First-principles data

CdPtSi (space group Pnma, #62); GGA-PBEsol; density of states within about 0.4 eV of the Fermi energy: 0.306 states/eV per atom
FeZn (110) (space group P4/mmm, #123), thickness t = 8.9 Å; r2SCAN meta-GGA; average nearest-neighbor distance ⟨d_NN⟩: 2.516 Å; slab thickness between the outermost nuclei: 7.335 Å; smallest interatomic separation: 2.453 Å
LiLa2FeO6 (space group R-3, #148), Ti incorporated on the Fe sublattice (Ti_Fe), sublattice concentration 1/4; GGA-PBEsol (remark: not the ground state); largest atomic spin magnetic moment: 2.219 Bohr magnetons
AgBS2, (001) film, about 9 Å thick (on the ordered crystal's own axes), with Te for the outermost S; TASK; ionisation energy: 5.92 eV
cesium octahydrotriborate (space group Cmcm, #63), neutral H self-interstitial (H_i), 72 atoms/cell; r2SCAN meta-GGA; total magnetization of the cell: 1 Bohr magnetons; largest atomic spin magnetic moment: 0.132 Bohr magnetons
Pb4Sn4Se2SbTe5 (space group R3m, #160), middle pair; r2SCAN+rVV10; defect–defect interaction energy (negative if attractive): 0.185 eV
CaCu2Si (space group P6_3/mmc, #194); optB88-vdW (remark: doubtful); density of states within about 0.4 eV of the Fermi energy: 0.343 states/eV per atom
CsAuZnTe2 (space group Cmme, #67); WC; K_0: 22 GPa
TiTaMnIr (110) (space group F-43m, #216), thickness t = 4.3 Å; rMS-RPBEl; total magnetic moment per atom: 0.25 μB per atom
AlB2-type vanadium diboride, Hf incorporated on the vanadium sublattice (Hf_V), sublattice concentration 1/8; r2SCAN+SOC; substitution energy: -0.01 eV
ZrRuPdGa (space group I-4m2, #119); HSEsol; density of states within about 0.2 eV of the Fermi energy: 0.230 states/eV per atom; ⟨v_F⟩: 7.994 10⁵ m/s
Zr3AuN (space group Pm-3m, #221); GGA-PBEsol; density of states within about 0.4 eV of the Fermi energy: 0.695 states/eV per atom; arithmetic mean of the Voigt and Reuss shear moduli: 78.13 GPa; Young's modulus (Voigt–Reuss–Hill average): 203.8 GPa; elastic stiffness constant C11: 322.2 GPa; elastic stiffness constant C12: 99.05 GPa; elastic stiffness constant C44: 61.35 GPa
La2CoGe2 (space group C2/m), neutral La vacancy (8-fold site), 30-atom cell; GGA-PBEsol; density of states within about 0.4 eV of the Fermi energy: 0.894 states/eV per atom
Ge4Sn3Si3C6 (space group Cm); PET-MAD-S 1.6 (machine-learned potential); E_form: 0.50 eV per atom
pyrite platinum pernitride, Ni incorporated on the Pt sublattice (Ni_Pt), sublattice concentration 1/16; r2SCAN meta-GGA; cell length a: 4.806 Å; mean dopant–neighbour distance over the 6 closest atoms: 2.033 Å; atomic volume change ΔΩ/Ω_0: -0.890 %
Na2TaNbO6 (space group R3, #146); GGA-PBEsol; polycrystalline transverse sound velocity: 3.367 km/s; Debye temperature from elastic constants: 489.4 K
TaW2MoSi8 (space group C2/m), neutral C interstitial, 36-atom cell; r2SCAN meta-GGA; density of states within about 0.4 eV of the Fermi energy: 0.203 states/eV per atom
ZrV6Fe2 (space group C2/m, #12); GGA-PBEsol; V/N: 13.0 Å³/atom
Hf2Sn2S3Se5 (space group P3m1, #156), neutral Hf self-interstitial (Hf_i), 36-atom simulation cell, with respect to the elemental phases; r2SCAN+D3(BJ); ΔE_f: -2.12 eV
Y4GaAsS2 (space group P2/m, #10), neutral As monovacancy (V_As), 32-atom simulation cell, with respect to the elemental phases; PET-OMat-S (machine-learned potential); ΔE_f: 3.31 eV
ScPtPdIn (space group F-43m, #216), Ge incorporated on the In sublattice (Ge_In), sublattice concentration 1/8; r2SCAN+SOC; density of states within about 0.4 eV of the Fermi energy: 0.455 states/eV per atom
MgZn3O4 (space group P2_1/m, #11), neutral Zn monovacancy (V_Zn) (site 1 of 3), 32-atom simulation cell, with respect to the elemental phases; r2SCAN+D4; ΔE_f: 5.10 eV
vanadium aluminum carbide MAX phase (space group P6_3/mmc, #194), neutral C antisite on the Al site (C_Al), 32 atoms/cell; GGA-PBEsol; density of states within about 0.4 eV of the Fermi energy: 0.589 states/eV per atom
InGa2P2Sb (space group Cm), (010) surface, 4.1 Å film; GGA-PBEsol; calculated lowest direct band-gap energy E_dir: 1.662 eV